Q: What does PBEsol give for cubic PtNi₃Rh₄Ge₄ in P4̄3m?
A: The polycrystalline longitudinal elastic wave velocity vl is 5.167 km/s, the transverse acoustic velocity vT in polycrystalline form is 2.402 km/s and the Debye temperature from elastic constants is 329.6 K.

Task: estimate the r2SCAN result for a trigonal Zn₂AgAu₂Sr(112̄0) slab in P3̄m1 (d_slab = 6.7 Å).
Answer: average distance from each atom to its closest neighbor 2.723 angstrom, z_max − z_min of the slab's atomic positions 4.449 angstrom and shortest interatomic distance 2.556 angstrom

Task: estimate the r2SCAN result for the neutral Si vacancy (V_Si) (site 2 of 2) in cubic AlFe₂Si in Pm3̄m (32-atom cell, chemical potentials of the pure elements).
Answer: energy of formation 2.8 eV

Q: What does r2SCAN+D4 give for Sr4In2Ga in R-3m?
A: The average DOS within approximately ±0.2 eV of the Fermi level is 0.872 states/eV per atom.

Task: estimate the LDA result for P on the C site (P_C) (site 2 of 8) in monoclinic NbTa₄Hf₃C₈ in Cm (1 out of 24).
Answer: average DOS within approximately ±0.4 eV of the Fermi level 0.291 states/eV per atom

Task: estimate the HSE06+D3(BJ) result for Cl on the S site (Cl_S) in orthorhombic WNbSSe₃ in Pmn2₁ (1 out of 4).
Answer: average DOS within approximately ±0.4 eV of the Fermi level 0.268 states/eV per atom

Q: What does SevenNet-0 (machine-learned potential) give for rhombohedral Au₂GeSb in R3̄m (remark: doubtful: it relaxed to a cell whose proportions differ from the given one's by over 8%)?
A: The volume per atom is 22 Å^3/atom.

Task: estimate the vdW-DF-cx result for a tetragonal Ni₂Hf₂Mg(100) slab in P4/mbm (d_slab = 14.4 Å).
Answer: average DOS within approximately ±0.2 eV of the Fermi level 0.784 states/eV per atom

Q: What does HSE06+D3(BJ) give for a freestanding sheet of orthorhombic neodymium tritelluride in Cmcm (2-layer)?
A: The calculated band gap is 0.0 eV.

Task: estimate the LDA result for a freestanding sheet of orthorhombic MoSSe in Pnnm (2-layer).
Answer: electron affinity 4.3 eV

Task: estimate the AM05 result for Au on the Pt site (Au_Pt) (11-fold site) in trigonal diplatinum silicide in P31m (1 out of 18).
Answer: average DOS within approximately ±0.4 eV of the Fermi level 0.141 states/eV per atom

Q: What does r2SCAN+D3(BJ) give for In3Se2S in C2/m?
A: The calculated max. energy gap near EF is 1.492 eV and the calculated energy gap between occupied and unoccupied states is 1.492 eV.

Task: estimate the PET-OMAD-S (machine-learned potential) result for TaW2B4 in Immm.
Answer: volume per atom 10 Å^3/atom

Q: What does r2SCAN give for monoclinic PtNi₂Co₈ in C2/m?
A: The mass per unit volume is 10.56 g cm⁻³, the average distance from each atom to its closest neighbor is 2.441 angstrom, the a is 7.917 angstrom, the b is 3.589 angstrom, the c lattice constant is 8.997 angstrom and the β (conventional cell) is 105.3 °.

Task: estimate the r2SCAN result for monoclinic Hg₆CdZnTe₈ in Pm.
Answer: enthalpy of formation -0.3 eV/atom

Task: estimate the PBEsol result for Ca on the Ba site (Ca_Ba) in rhombohedral Pt₂IrBa₆ in R3̄ (1 out of 24).
Answer: energy of substitution 0.0 eV

Task: estimate the HSE06 result for the neutral O vacancy (V_O) (site 1 of 3) in tetragonal Ti₄LaBa₃O₁₂ in P4/mmm (40 atoms per supercell).
Answer: average DOS within approximately ±0.4 eV of the Fermi level 0.212 states/eV per atom

Task: estimate the HSE06 result for a hexagonal Al₃PdY₃Si₂(101̄0) slab in P6̄2m (d_slab = 11.8 Å).
Answer: calculated band gap 0.0 eV

Q: What does HSE06 give for trigonal V₈Nb₃Zr in P3m1?
A: The average DOS within approximately ±0.4 eV of the Fermi level is 0.877 states/eV per atom.

Task: estimate the WC result for Bi on the Nb site (Bi_Nb) in rock-salt niobium carbide (1 out of 16).
Answer: average DOS within approximately ±0.4 eV of the Fermi level 0.336 states/eV per atom

Task: estimate the PBEsol result for Li3SrNb4O12 in Im-3.
Answer: average DOS within approximately ±0.4 eV of the Fermi level 0.144 states/eV per atom

Q: What does LDA give for a hexagonal scandium monosulfide(101̄0) slab in P6₃/mmc (d_slab = 12.3 Å) (remark: doubtful: it includes the strain energy of another functional's geometry)?
A: The specific surface energy is 1.2 J m-2.

Q: What does r2SCAN+SOC give for tetragonal Al₈NiY₂ in P4/mmm?
A: The average DOS within approximately ±0.4 eV of the Fermi level is 0.289 states/eV per atom.

Task: estimate the r2SCAN result for tetragonal AlPt₂Ti in P4/mmm.
Answer: a 2.853 angstrom and c lattice constant 7.255 angstrom

Q: What does PBEsol give for cubic AgNiMg₂ in Fm3̄m?
A: The average DOS within approximately ±0.4 eV of the Fermi level is 0.420 states/eV per atom.

Q: What does PET-OMat-S+D3(BJ) (machine-learned potential) give for La on the Zr site (La_Zr) (site 1 of 3) in trigonal Zr₃HfS₇Se in P3m1 (1 out of 9)?
A: The energy of substitution is 0.7 eV.

Q: What does r2SCAN+SOC give for the (11-20) surface of IrPd5 in P-6m2 (8.2 Å film)?
A: The average DOS within approximately ±0.2 eV of the Fermi level is 1.786 states/eV per atom.

Q: What does HSE06 give for a neutral O vacancy (next to 1 Pb, 1 Ti and 1 Zr) in Pb2ZrTiO6 in Cm (40-atom cell)?
A: The calculated max. energy gap near EF is 1.844 eV and the calculated energy gap between occupied and unoccupied states is 1.844 eV.

In experiments on bulk PdS (P42/m), the band gap is 1.6 eV.
Task: estimate the LDA result for a tetragonal palladium sulfide(101) slab in P4₂/mmc (d_slab = 6.0 Å).
Answer: calculated band gap 0.0 eV

Task: estimate the HISS result for EuZn2Sb2 in P-3m1 (under -2% of biaxial strain in the (0001) plane (on the ordered crystal's own axes)).
Answer: average DOS within approximately ±0.4 eV of the Fermi level 0.025 states/eV per atom, degree of spin polarisation around EF 63.86 % and highest spin moment of any atom 6.938 Bohr magnetons

Q: What does HSE06 give for a tetragonal CuAgSr(100) slab in I4̄m2 (d_slab = 8.5 Å)?
A: The vacuum work function is 3.0 eV.

Q: What does r2SCAN give for cubic Mn₄Be₃Si₃O₁₂Se in P4̄3n (remark: not the ground state)?
A: The volume per atom is 13 Å^3/atom.